Calculated properties

r2SCAN+rVV10 predicts that Sr6Sb3O2 in No. 139 has a mean Bader effective charge QB of Sr of 1.43 e, a mean Bader effective charge QB of Sb of -1.84 e and a mean Bader effective charge QB of O of -1.53 e.

DFT (r2SCAN) gives NaRe2O2F6 in No. 12 a mean Bader effective charge QB of Na of 0.92 e, a mean Bader effective charge QB of Re of 2.50 e, a mean Bader effective charge QB of O of -0.98 e and a mean Bader effective charge QB of F of -0.66 e.

DFT (r2SCAN) gives Ti6NiTe2 in No. 189 a mean Bader effective charge QB of Ti of 0.98 e, a mean Bader effective charge QB of Ni of -2.30 e and a mean Bader effective charge QB of Te of -1.79 e.

DFT (r2SCAN) gives magnesium sulfate (MgSO4) in No. 62 a mean Bader effective charge QB of Mg of 1.79 e, a mean Bader effective charge QB of S of 4.13 e and a mean Bader effective charge QB of O of -1.48 e.

DFT (r2SCAN) gives La4ZnIn3 in No. 123 a mean Bader effective charge QB of La of 1.18 e, a mean Bader effective charge QB of Zn of -1.13 e and a mean Bader effective charge QB of In of -1.19 e.

DFT (r2SCAN) gives Y2Rh5Zn2Sn in No. 127 a mean Bader effective charge QB of Y of 1.75 e, a mean Bader effective charge QB of Rh of -0.82 e, a mean Bader effective charge QB of Zn of 0.06 e and a mean Bader effective charge QB of Sn of 0.49 e.

DFT (r2SCAN) predicts that Ti4Mo2Ge3C3 in C2/c has a mean Bader effective charge QB of Ti of 1.53 e, a mean Bader effective charge QB of Mo of 0.93 e, a mean Bader effective charge QB of Ge of -0.85 e and a mean Bader effective charge QB of C of -1.81 e.

r2SCAN+rVV10 gives Sr4SnTe5 in No. 139 a mean Bader effective charge QB of Sr of 1.48 e, a mean Bader effective charge QB of Sn of 0.74 e and a mean Bader effective charge QB of Te of -1.33 e.

DFT (r2SCAN) predicts that K4CePa3O12 in No. 229 has a mean Bader effective charge QB of K of 0.86 e, a mean Bader effective charge QB of Ce of 2.38 e, a mean Bader effective charge QB of Pa of 2.95 e and a mean Bader effective charge QB of O of -1.22 e.

DFT (r2SCAN) predicts that Am2O(PO4)2 in No. 64 has a mean Bader effective charge QB of Am of 2.55 e, a mean Bader effective charge QB of P of 3.89 e and a mean Bader effective charge QB of O of -1.43 e.

DFT (r2SCAN) predicts that V6WMo in Amm2 has a mean Bader effective charge QB of V of 0.37 e, a mean Bader effective charge QB of W of -1.31 e and a mean Bader effective charge QB of Mo of -0.92 e.

DFT (r2SCAN) predicts that Sr2Rh3AgSn4 in No. 115 has a mean Bader effective charge QB of Sr of 1.42 e, a mean Bader effective charge QB of Rh of -1.01 e, a mean Bader effective charge QB of Ag of -0.46 e and a mean Bader effective charge QB of Sn of 0.16 e.

DFT (r2SCAN) predicts that Hf3RuPd2 in No. 123 has a mean Bader effective charge QB of Hf of 1.55 e, a mean Bader effective charge QB of Ru of -1.65 e and a mean Bader effective charge QB of Pd of -1.50 e.

r2SCAN+rVV10 predicts that Na2ErYTe4 in No. 10 has a mean Bader effective charge QB of Na of 0.85 e, a mean Bader effective charge QB of Er of 1.81 e, a mean Bader effective charge QB of Y of 1.88 e and a mean Bader effective charge QB of Te of -1.35 e.

DFT (r2SCAN) predicts that NaBaNdSi3O9 in No. 19 has a mean Bader effective charge QB of Na of 0.89 e, a mean Bader effective charge QB of Ba of 1.68 e, a mean Bader effective charge QB of Nd of 2.31 e, a mean Bader effective charge QB of Si of 3.31 e and a mean Bader effective charge QB of O of -1.64 e.

DFT (r2SCAN) gives Li3IrF7 in No. 8 a mean Bader effective charge QB of Li of 0.92 e, a mean Bader effective charge QB of Ir of 2.19 e and a mean Bader effective charge QB of F of -0.71 e.

r2SCAN+U gives LaCoRuO6 in No. 149 a mean Bader effective charge QB of La of 2.29 e, a mean Bader effective charge QB of Co of 1.58 e, a mean Bader effective charge QB of Ru of 2.22 e and a mean Bader effective charge QB of O of -1.02 e.

r2SCAN+U predicts that BiNi2ScO6 in R3 has a mean Bader effective charge QB of Bi of 2.56 e, a mean Bader effective charge QB of Ni of 1.32 e, a mean Bader effective charge QB of Sc of 2.13 e and a mean Bader effective charge QB of O of -1.22 e.

r2SCAN+rVV10 predicts that BaPb8As6 in R-3 has a mean Bader effective charge QB of Ba of 1.30 e, a mean Bader effective charge QB of Pb of 0.52 e and a mean Bader effective charge QB of As of -0.91 e.

DFT (r2SCAN) gives Co2Ni5Rh in No. 55 a mean Bader effective charge QB of Co of 0.29 e, a mean Bader effective charge QB of Ni of -0.03 e and a mean Bader effective charge QB of Rh of -0.40 e.

DFT (r2SCAN) predicts that potassium magnesium carbonate (K2Mg(CO3)2) in No. 166 has a mean Bader effective charge QB of K of 0.86 e, a mean Bader effective charge QB of Mg of 1.80 e, a mean Bader effective charge QB of C of 2.36 e and a mean Bader effective charge QB of O of -1.37 e.

DFT (r2SCAN) predicts that Mn2Pt8Zn in No. 12 has a mean Bader effective charge QB of Mn of 1.05 e, a mean Bader effective charge QB of Pt of -0.36 e and a mean Bader effective charge QB of Zn of 0.77 e.

r2SCAN+rVV10 gives C11H15CuN3O5 in No. 2 a mean Bader effective charge QB of N of -1.31 e, a mean Bader effective charge QB of H of 0.25 e, a mean Bader effective charge QB of Cu of 1.18 e, a mean Bader effective charge QB of C of 0.48 e and a mean Bader effective charge QB of O of -1.25 e.

r2SCAN+rVV10 predicts that Ba8P5At in No. 82 has a mean Bader effective charge QB of Ba of 1.28 e, a mean Bader effective charge QB of P of -1.88 e and a mean Bader effective charge QB of At of -0.80 e.

DFT (r2SCAN) predicts that Ca2LaGeN in No. 123 has a mean Bader effective charge QB of Ca of 1.36 e, a mean Bader effective charge QB of La of 1.52 e, a mean Bader effective charge QB of Ge of -2.28 e and a mean Bader effective charge QB of N of -1.95 e.

r2SCAN+rVV10 predicts that Ag3PTe4 in Pmn21 has a mean Bader effective charge QB of Ag of 0.14 e, a mean Bader effective charge QB of P of -0.19 e and a mean Bader effective charge QB of Te of -0.06 e.

DFT (r2SCAN) gives Sr2AlSi2 in No. 12 a mean Bader effective charge QB of Sr of 1.31 e, a mean Bader effective charge QB of Al of 0.85 e and a mean Bader effective charge QB of Si of -1.74 e.

r2SCAN+rVV10 gives Li4CuI5 in R3m a mean Bader effective charge QB of Li of 0.89 e, a mean Bader effective charge QB of Cu of 0.39 e and a mean Bader effective charge QB of I of -0.79 e.

r2SCAN+rVV10 predicts that Ba3BiAs in Cmmm has a mean Bader effective charge QB of Ba of 1.25 e, a mean Bader effective charge QB of Bi of -1.84 e and a mean Bader effective charge QB of As of -1.91 e.

r2SCAN+rVV10 predicts that In2Sn3F8 in No. 15 has a mean Bader effective charge QB of In of 0.91 e, a mean Bader effective charge QB of Sn of 1.54 e and a mean Bader effective charge QB of F of -0.80 e.

DFT (r2SCAN) predicts that Mg3RhAg in No. 63 has a mean Bader effective charge QB of Mg of 1.48 e, a mean Bader effective charge QB of Rh of -2.70 e and a mean Bader effective charge QB of Ag of -1.74 e.

r2SCAN+U gives Ca3Mn3(AsO4)4 in No. 14 a mean Bader effective charge QB of Ca of 1.67 e, a mean Bader effective charge QB of Mn of 1.56 e, a mean Bader effective charge QB of As of 2.81 e and a mean Bader effective charge QB of O of -1.31 e.